Computed values

According to DFT-PBE, Pb3SnTi2O9 (Pmm2) has a ΔHf of -2.0 eV atom⁻¹.

According to revTPSS, tetragonal Mo1 S5 V1 (I4mm, #107) (remark: doubtful: it includes the strain energy of another functional's geometry) has a ΔHf of -0.1 eV atom⁻¹.

According to PW91, rock-salt SiC (Fm-3m) (remark: doubtful: it includes the strain energy of another functional's geometry) has a ΔHf of 0.5 eV atom⁻¹. As measured, SiC (phase not stated) has a formation enthalpy of -15 kcal/mol (298 K).

At the DFT-PBE level, tetragonal As1 B2 Co1 Fe4 (I4/mcm, #140) shows a ΔHf of -0.2 eV atom⁻¹.

According to SevenNet-l3i5 (machine-learned potential), a 2D sheet of Bi1 Sb1 Te3 has a ΔHf of -0.2 eV atom⁻¹.

At the PBE+D3(BJ) level, trigonal S2 Se4 Sn3 (P-3m1, #164) (P-3m1 ordering, 33% unlike pairs) shows a ΔHf of -0.4 eV atom⁻¹.

At the DFT-PBEsol level, cubic Mg1 Ru2 (Fd-3m, #227) shows a ΔHf of 0.2 eV atom⁻¹.

According to DFT-r2SCAN, orthorhombic Nb1 Si4 Ta1 Ti2 (Pmm2, #25) has a ΔHf of -0.4 eV atom⁻¹.

According to DFT-PBE, orthorhombic B1 Fe1 Mo1 (Fmmm, #69) has a ΔHf of -0.2 eV atom⁻¹.

At the DFT (LDA) level, MgZnSSe (P4/mmm) shows a ΔHf of -1.0 eV atom⁻¹.

At the DFT-r2SCAN level, tetragonal Bi1 Li1 O2 (P4mm, #99) (remark: doubtful: it includes the strain energy of another functional's geometry) shows a ΔHf of -1.5 eV atom⁻¹.

At the DFT-r2SCAN level, trigonal C1 Ta1 V1 (P-3m1, #164) shows a ΔHf of -0.6 eV atom⁻¹.